First-principles data

## PdHfSe$_2$ (No. 14)
r2SCAN+rVV10 results
V$_{zz}$(Hf): -21.1 ×10²¹ V/m²
Hf quadrupolar asymmetry parameter η$_Q$: 0.91
abs(C$_Q$) for Hf: 1722 MHz
Hf NQR frequency ν$_{NQR}$ (highest line): 336 MHz